Simulation summary

Sr5As3 [P63/mcm, hexagonal]
functional: r²SCAN+SOC
D(E) averaged from about 0.4 eV below to about 0.4 eV above EF: 0.247 states/eV per atom

TlCuZrSe3 [Cmcm, orthorhombic], (110)-oriented surface, 3.7 Å film
functional: r²SCAN
CBM depth below vacuum: 4.23 eV

MnBiO4 [Cmmm, orthorhombic], (010)-oriented surface, 6.7 Å film
functional: r²SCAN+rVV10
magnetization M: 0.44 μB/atom

stannite Cu2CdSnTe4
functional: mBEEF
remark: doubtful
calculated widest gap in the density of states around EF: 0.362 eV

MgRuIn2 [Cmcm, orthorhombic], (010)-oriented surface, 10.5 Å film
functional: LDA
D(E) averaged from about 0.2 eV below to about 0.2 eV above EF: 0.384 states/eV per atom

La3FeAl3Si2 [P31m, trigonal], neutral vacancy on the La sublattice, 27-atom cell
functional: r²SCAN+rVV10
D(E) averaged from about 0.4 eV below to about 0.4 eV above EF: 0.462 states/eV per atom
spin polarisation of the electronic states near the Fermi level: -0.59 %
net magnetic moment of the simulation cell (spin only): 6.655 Bohr magnetons
highest spin moment of any atom: 2.637 Bohr magnetons

Ta3CSe3, neutral vacancy on the Ta sublattice in a sheet, 28-atom cell
functional: HSE
calculated gap between the highest occupied and lowest unoccupied levels: 0.000 eV

K2AlF6, (10-10)-oriented slab, about 10 Å thick (on the ordered crystal's own axes)
functional: GGA-PBEsol
WF: 7.43 eV